Simulation summary

Ca<sub>3</sub>Y<sub>2</sub>MoO<sub>9</sub> (space group P-3m1)
functional: r2SCAN-L
remark: doubtful: it includes the strain energy of another functional's geometry
ΔE<sub>f</sub>: -2.92 eV per atom

KPb<sub>2</sub>F<sub>5</sub> (space group I4/mmm)
functional: LDA
remark: doubtful: it includes the strain energy of another functional's geometry
ΔE<sub>f</sub>: -2.56 eV per atom

PdNi<sub>4</sub> (space group C2/m)
functional: SevenNet-l3i5 (machine-learned potential)
ΔE<sub>f</sub>: 0.03 eV per atom

MgY<sub>2</sub>Cu<sub>2</sub> (space group P4/mbm)
functional: PBEsol
ΔE<sub>f</sub>: -0.23 eV per atom

Rh<sub>4</sub>AuMg<sub>3</sub> (space group I4/mmm)
functional: PBEsol
ΔE<sub>f</sub>: -0.27 eV per atom

Ti2Ag5 (space group I4/mmm)
functional: r2SCAN
ΔE<sub>f</sub>: -0.03 eV per atom

Hf<sub>2</sub>MnPt<sub>9</sub> (space group P4/mmm)
functional: r2SCAN
ΔE<sub>f</sub>: -0.95 eV per atom

LiScSe2 (space group P3m1)
functional: PET-OMat-S (machine-learned potential)
ΔE<sub>f</sub>: -1.57 eV per atom

La<sub>2</sub>HfSn<sub>2</sub> (space group Immm)
functional: PBEsol
ΔE<sub>f</sub>: -0.56 eV per atom

VMo2 (space group P-3m1)
functional: HSE06
remark: doubtful: it includes the strain energy of another functional's geometry
ΔE<sub>f</sub>: -0.12 eV per atom

BaAl<sub>2</sub>Zr<sub>2</sub>O<sub>8</sub> (space group P-3)
functional: SCAN
remark: doubtful: it includes the strain energy of another functional's geometry
ΔE<sub>f</sub>: -3.43 eV per atom

NiIrCu<sub>6</sub> (space group P4/mmm)
functional: HSE06
remark: doubtful: it includes the strain energy of another functional's geometry
ΔE<sub>f</sub>: 0.12 eV per atom

PbCrS<sub>2</sub> (space group P4/nmm)
functional: r2SCAN
ΔE<sub>f</sub>: -0.68 eV per atom

Sr<sub>3</sub>WSe<sub>6</sub> (space group C2/m)
functional: PBEsol
ΔE<sub>f</sub>: -1.10 eV per atom

Ca<sub>3</sub>Cd<sub>2</sub>Ge<sub>4</sub> (space group C2/m)
functional: HSE06
remark: doubtful: it includes the strain energy of another functional's geometry
ΔE<sub>f</sub>: -0.45 eV per atom

PbSn<sub>2</sub>ZnSe<sub>4</sub> (space group Pmm2)
functional: MS0
remark: doubtful: it includes the strain energy of another functional's geometry
ΔE<sub>f</sub>: -0.34 eV per atom

Ca<sub>3</sub>In<sub>4</sub>Al<sub>2</sub> (space group C2/m)
functional: PET-MAD-S 1.6 (machine-learned potential)
ΔE<sub>f</sub>: -0.44 eV per atom

RbIBr (space group Cm)
functional: HSE06
remark: doubtful: it includes the strain energy of another functional's geometry
ΔE<sub>f</sub>: -1.24 eV per atom

GeZr<sub>3</sub>O<sub>8</sub> (space group P-4m2)
functional: PBEsol
ΔE<sub>f</sub>: -2.96 eV per atom

AlB2N2P (space group Imm2)
functional: MS-PBEl
ΔE<sub>f</sub>: -0.52 eV per atom

CuGeBi2 (space group I-42d)
functional: MACE-MPA-0 (machine-learned potential)
ΔE<sub>f</sub>: 0.24 eV per atom

rhombohedral antimony(III) selenide (space group R-3m)
functional: TM
remark: doubtful: it includes the strain energy of another functional's geometry
ΔE<sub>f</sub>: -0.27 eV per atom
measured: Sb2Se3 (Pnma): formation enthalpy -128.7 kJ/mol (298.15 K)

AlInSi<sub>2</sub>S<sub>6</sub> (space group P312)
functional: MACE-MPA-0+D3(BJ) (machine-learned potential)
ΔE<sub>f</sub>: -0.76 eV per atom

Y<sub>3</sub>AuZn<sub>2</sub>Al<sub>3</sub> (space group P-62m)
functional: SevenNet-l3i5 (machine-learned potential)
ΔE<sub>f</sub>: -0.57 eV per atom